DFT results

CaLu<sub>2</sub>O<sub>4</sub> [Fd-3m], neutral V<sub>Lu</sub>, 28 atoms/cell; DFT (r2SCAN); mean outward shift of the defect site's first shell of neighbours: 0.324 Å; largest shift of a host atom: 0.338 Å
Ba<sub>2</sub>PbF<sub>6</sub> [Immm]; HISS; electron effective mass: 0.92 electron masses
CoPtPdNi [I-4m2], (100) slab, film thickness 7.5 Å; SOGGA; work function: 5.08 eV
Sc<sub>3</sub>InGa<sub>2</sub>N<sub>6</sub> [Amm2], neutral In<sub>Sc</sub> (site 3 of 3), 24 atoms/cell; DFT (r2SCAN); calculated widest gap near the Fermi level: 1.228 eV; calculated gap between filled and empty levels: 1.228 eV
TiSiNbGe<sub>3</sub> [C2], (100) slab, film thickness 4.3 Å; DFT (PBEsol); work function: 4.46 eV
BaMo<sub>2</sub>F<sub>8</sub> [Immm], (010) slab, film thickness 4.2 Å; hybrid DFT (HSE06) (remark: not the ground state); mean distance to the nearest neighbour: 2.113 Å; distance between the film's outermost nuclei: 2.497 Å; shortest distance between two atoms: 2.019 Å
Hf<sub>2</sub>Ti<sub>2</sub>P<sub>5</sub> [C2/m]; DFT (LDA); density of states within about 0.4 eV of the Fermi level: 0.407 states/eV per atom
NbMoS<sub>2</sub>Se<sub>2</sub> [P-6m2], neutral Se<sub>Mo</sub>, 24-atom cell, μ<sub>i</sub> = μ<sub>i</sub>(pure element); PET-OMAD-S (machine-learned potential) (remark: doubtful: it includes the strain energy of another functional's geometry); formation energy: 4.49 eV